Computed values

GaTlNa2Se6 (Cm, No. 8) by optB88-vdW (remark: doubtful: it includes the strain energy of another functional's geometry) -> enthalpy of formation -0.43 eV per atom
TiMo2Si2C5 (P3m1) by vdW-DF3-opt2 -> enthalpy of formation 0.08 eV per atom
Al3AgNi2 (Cmmm, No. 65) by HSE06 -> enthalpy of formation -0.44 eV per atom
PbCdSnS3 (P3m1) by HSE06 (remark: doubtful: it includes the strain energy of another functional's geometry) -> enthalpy of formation -0.47 eV per atom
MgZnBe2Se4 (I-4) by PBEsol -> enthalpy of formation -0.84 eV per atom
Cs3PO2S2 (Imm2, No. 44) by PBEsol -> enthalpy of formation -1.62 eV per atom
V2WZr (Fm-3m, No. 225) by RPA@r2SCAN -> enthalpy of formation 0.12 eV per atom
WTiSSe3 (P3m1, No. 156) by rev-vdW-DF2 -> enthalpy of formation -0.85 eV per atom
TaMg4PN6 (Cm, No. 8) by PBEsol -> enthalpy of formation -1.05 eV per atom
NbHf2Se2Te4 (P3m1, No. 156) by r2SCAN (remark: doubtful: it includes the strain energy of another functional's geometry) -> enthalpy of formation -1.00 eV per atom
PtZrSSe3 (Pm, No. 6) by rVV10 -> enthalpy of formation -0.83 eV per atom
Y2ScAlN4 (Pmmm) by SCAN+rVV10 (remark: doubtful: it includes the strain energy of another functional's geometry) -> enthalpy of formation -1.71 eV per atom
ordered Mg0.25Hg0.75O (I4/mmm, No. 139) by r2SCAN -> enthalpy of formation -0.87 eV per atom
Mg2CaNSb (P4/mmm, No. 123) by r2SCAN -> enthalpy of formation -0.92 eV per atom
Zn2HgSTe2 (Imm2) by LDA -> enthalpy of formation -0.39 eV per atom
HgNa2Br2Cl2 (Cmmm, No. 65) by LDA -> enthalpy of formation -1.46 eV per atom